GW (G0W0 from PBE) run on Hf3 O8 Ti1 in Pmm2, #25 finished: calculated electronic band gap = 4.49 eV
DFT-HSE06 run on Cd3 S1 Se1 Te1 in P3m1, #156, on the lattice of Hg3SSeTe finished: calculated electronic band gap = 0.79 eV
PBE0 run on Ba2SnTiO6 in Fm-3m, -1% biaxial strain in the (001) plane finished: calculated electronic band gap = 5.08 eV
TASK run on O6 Pb2 Sn1 Zr1 in P4/mmm, #123 finished: calculated electronic band gap = 3.75 eV